Simulation summary

formula; symmetry; system; observed; functional; result
FrLiHgSe2; I-4m2; S substituting for Se, 1 in 10; -; r2SCAN; "length of lattice vector a 4.427 angstrom; lattice constant c 14.97 angstrom; average distance from the impurity site to the 4 nearest atoms 2.584 angstrom; relative change in volume per atom -0.920 %"
half-Heusler ZrPdGe; F-43m; Hf substituting for Zr, 1 in 8; -; r2SCAN; "length of lattice vector a 6.129 angstrom; average distance from the impurity site to the 4 nearest atoms 2.643 angstrom; relative change in volume per atom -0.200 %"
indium monobismuthide; P4/nmm; -; a = 5.005, c = 4.771 Å (anti-PbO type); PBEsol; "length of lattice vector a 4.884 angstrom; lattice constant c 4.911 angstrom; D_calc 9.179 g/cm³; mean distance to the closest neighbouring atom 3.113 angstrom; shortest interatomic distance 3.113 angstrom"
Ag4Te11SI4; P1; middle pair; -; HSE06; "length of lattice vector a 10.39 angstrom; length of lattice vector b 10.14 angstrom; lattice constant c 16.22 angstrom; minimum distance between the two sulfur atoms 3.678 angstrom"